DFT results

Tl knocked out of GaAs at −2% strain by PBEsol Born-Oppenheimer dynamics => displacement threshold energy 8.71 eV
ballistically displaced Cd in GaP subjected to −2% strain by PBEsol Born-Oppenheimer dynamics => displacement threshold energy 7.39 eV